First-principles data

Al4Pd2LaSi (space group P4/nmm), neutral Si vacancy, 32-site supercell
functional: HSE06
mean density of states in a window of roughly ±0.4 eV centred on E_F: 0.308 states/eV per atom

Al6AgNiTi4 (space group Imm2), neutral Al vacancy (site 2 of 6), 24-site supercell
functional: HSE06
mean density of states in a window of roughly ±0.4 eV centred on E_F: 0.400 states/eV per atom
spin polarisation in the vicinity of the Fermi level: -2.42 %
net spin magnetisation per cell: 4.791 μ_B
max. atomic spin moment m_s: 0.950 μ_B